Calculated properties

When a single Si adatom on Ir(111) is calculated with r²SCAN+rVV10, the distance to the closest Ir atom at the energetically most favorable site is 2.35 angstrom, the Δz from the clean surface's topmost atom, at the most stable binding site is 1.74 angstrom, the q_Bader at the most stable adsorption site is 1.11 e, the adatom local spin magnetic moment, magnitude, by Hirshfeld analysis at the energetically most favorable site is 0.00 Bohr magnetons and the relative energy of the hcp site with respect to the fcc site is -0.065 eV.
When wurtzite Zn0.67Mg0.33O doped with 8.33% Ca on the cation sites (stress-free, one quasi-random Zn28Mg16Ca4O48 cell, single domain) is calculated with LDA (remark: the same calculation in r2SCAN+rVV10 missed its lab check), the piezoelectric strain constant d33 is 22.2 pm/V, the piezoelectric strain constant d31 is -9.6 pm/V, the piezoelectric strain constant d15 is -11.6 pm/V and the piezoelectric strain coefficient d33,f of a laterally clamped film, along c is 9.68 pm/V.